First-principles data

compound, symmetry, system, method, remark, result
InBN2, "P-4m2, no. 115", 3 GPa, r²SCAN, -, volume 9.9 Å³/atom
Ti3Co6Ni2Pt, "C2/m, no. 12", -, r²SCAN, doubtful, density 9.298 g/cm³; mean distance to the nearest neighbour 2.503 Å; lattice constant a 9.037 Å; lattice constant b 5.091 Å; lattice constant c 6.289 Å; β of the conventional cell 92.11 °
Zr8Pt2AgAu, "I4/mmm, no. 139", "(100) biaxial strain, ε = -1.6%", GGA-PBEsol, -, "density of states within about 0.4 eV of the Fermi level 0.656 states/eV per atom; energy relative to the unstrained cell 5.710 meV/atom; mean in-plane stress, positive in tension -2.918 GPa"
BaAu, "P63/mmc, no. 194", -, HSE03, without LO-TO splitting, top optical phonon 131 cm-1
AlIn3N2PAs, "Cm, no. 8", -, r²SCAN, -, density of states within about 0.4 eV of the Fermi level 0.095 states/eV per atom; highest zone-centre vibration of the computed cell 677.4 cm⁻¹; energy of mixing from In4N2PAs and Al4N2PAs in the Cm structure -44.60 meV/atom
Sn3Se4Te2, "P3m1, no. 156", -, optB88-vdW, -, energy of formation -0.24 eV/atom
CdZnSeTe, "P3m1, no. 156", -, r²SCAN, -, lowest optical phonon at the zone centre (negative if imaginary) 24.24 cm⁻¹
ZrTiPt, P4/nmm, -, MS1, -, density of states within about 0.2 eV of the Fermi level 0.583 states/eV per atom
Zr2TiTe6, "C2/m, no. 12", -, rVV10, -, lowest optical phonon at the zone centre (negative if imaginary) 48.34 cm⁻¹
SnSi5C4Ge2, "P3m1, no. 156", -, GFN1-xTB (tight binding), -, volume 15.0 Å³/atom
SrGeNb2O8, C2/m, -1% biaxial strain in the (001) plane, PET-OMAD-S (machine-learned potential), without LO-TO splitting, top optical phonon 898 cm-1
Ba2Sn3O8, C2/m, -, r²SCAN, -, energy of formation -2.28 eV/atom